DFT results

crystal  space group  system  functional  electron affinity by G0W0 at the most stable face [eV]
AlGeSe  R-3m, #166  (0001) slab  band alignment in G0W0 (on r2SCAN's bands)  3.56